First-principles data

Task: estimate the PET-OMat-S (machine-learned potential) result for the Hf-Ir-Cu-In compound HfIrCuIn (F-43m).
Answer: formation energy -0.42 eV/atom